First-principles data

methylated a-SiO2 (SiOCH model) with 2.8 Si-CH3 and 1.4 OH per nm², NH3 adsorbed on a full inhibitor layer of acetic acid (bound by AcOH + OH* → C2H3O2* + H2O; 0.7 per nm²), 1.45 nm² surface unit cell by r2SCAN+rVV10 (remark: this method missed its lab check on layers' densities and losses; one patch of a glass that a learned potential made; the slab may have a lower form) => molecular E_ads, negative for exothermic adsorption -0.36 eV